Computed values

At the r²SCAN level, an extra Au atom in amorphous W64B20N16 (relaxed from the largest voids, mean over sites) (remark: a learned potential made the glass) shows a Bader charge of Au at rest of -0.92 e, a volume assigned to gold at rest by Bader partitioning of the charge density of 18.5 Å^3, an Au magmom, relaxed site of 0 Bohr magnetons and a nearest-neighbour distance from Au at its equilibrium position of 2.44 Å.